We ran ωB97M-V/C-PCM//B3LYP-D4 on the reaction in water of the OH⁻ anion with the silicon nitride model compound Si(OH)₃-N(SiH₃)₂ to break the Si–N bond (3 extra explicit H2O, [etchant] = 1 M, associative alternative to the lowest pathway found) (remark: this method missed its lab check; ωB97M-V's Si-N barriers are far below those from measured etch rates) and found that its activation free energy at 25 °C (largest rise from the reactants or any earlier minimum) is 86.4 kJ mol⁻¹. When the reaction Cu* + Hacac(g) → Cu(acac)* + 0.5 H2(g) at the added Cu atom (originally bonded to 3 Cu) on Cu(111) surface with an adatom (1.37 nm² surface cell) is calculated with r2SCAN+rVV10 (remark: not checked against measurements), the ligand uptake energy (negative = exothermic) is -1.20 eV. When N(CH₃)₃ on Al/Sc-terminated Al₃Sc(111) is calculated with RPBE//rev-vdW-DF2 (remark: the same calculation in rev-vdW-DF2 missed its lab check), the adsorption energy, with more negative values meaning stronger binding is -0.22 eV and the formation energy referenced to gas-phase CH₄, NH₃ and H₂ is 2.94 eV. When hexafluoroacetylacetone (enol) adsorbed on bare monoclinic ZrO2(-111) (coverage 0.75 per nm², reacted: split into C5HO2F6 (on Zr) and H (on O), 1 O-H bond opened) is calculated with rev-vdW-DF2//r2SCAN+rVV10 (remark: not checked against measurements; other products may be lower), the reactive adsorption energy from the gas (negative if exothermic) is -2.31 eV. We ran rev-vdW-DF2 on the reaction Ru(EtCp)2(g) + SiH3CH3(g) → RuSi(s) + 2 cyclo[C(CHCH3)CHCHCHCH](g) + 1/7 cyclo[C(CCH2)CHCHCHCH](g) + 25/7 H2(g) (remark: this method missed its lab check, putting depositions too far uphill) and found that its ZPE-uncorrected reaction energy (electronic energies only) is 2.25 eV, its Gibbs free energy change at 200 °C for gaseous reactants and products each at 1 bar is -0.75 eV, its Gibbs free energy change at 300 °C for gaseous reactants and products each at 1 bar is -1.26 eV and its Gibbs free energy change at 400 °C for gaseous reactants and products each at 1 bar is -1.78 eV. When the gas-phase dissociative electron attachment e⁻ + Co(SiH3)(CO)3 → Co(SiH3)(CO)2⁻ + CO is calculated with B2GP-PLYP-D3(BJ)//ωB97X-D3(BJ) (remark: not checked against measurements; the double hybrid and the other functionals disagree; spin-contaminated), the thermodynamic threshold energy at 0 K is 2.11 eV. When the gas-phase reaction HCl + SiF(OSiH3)3 → HF + SiCl(OSiH3)3 (second reactant: a molecular model of a fluoride; surface modeled: silica) is calculated with ωB97X-D3(BJ), the entropy change of the reaction at 298 K and 1 bar is 16.2 J/(mol K) and the ZPE contribution to the enthalpy of reaction is 2.4 kJ mol⁻¹. We ran r2SCAN-D4/SMD//B3LYP-D4 on the aqueous reaction with reactants HF and SiCl(OSiH₃)₃ and products SiFCl(OSiH₃)₂ and SiH₃(OH) (undissociated solutes at 1 mol L⁻¹ in pure water, no explicit solvent molecules) (remark: checked against only a few measurements; the continuum hydrates HF too weakly) and found that its Gibbs free energy of reaction at 25 °C is -22.8 kJ mol⁻¹.